DFT results

PBEsol gives monoclinic InGa$_3$As$_2$SbP [#6] (superlattice with a 2 + 2 repeat) a formation energy of -0.19 eV/atom.